First-principles data

tetragonal ZrKCs2SF5 (space group I4mm, No. 107); r²SCAN; calculated density 3.73 g/cm³; energy relative to the most stable decomposition products -4 meV/atom; atomization energy per atom 4.69 eV atom⁻¹